Simulation summary

r²SCAN+D3(BJ) run on Hf3S4Te2 (P3m1, #156), Ta at the Hf position (site 2 of 3), 1-in-12 replacement finished: density of states within about 0.4 eV of the Fermi level = 0.266 states/eV per atom
HSE12s run on Ir8RhTi3 (P2/m, #10) finished: calculated band gap = 0.0 eV
PBEsol run on AlLaNb2O8 (P2, #3) (remark: doubtful) finished: mean electron effective mass = 4.70 m_e
PBEsol run on (111) Mn8N surface (Fm-3m, #225), slab thickness = 12.4 Å (remark: doubtful) finished: mean distance to the nearest neighbour = 2.004 Å, distance between the film's outermost nuclei = 10.33 Å, shortest distance between two atoms = 1.854 Å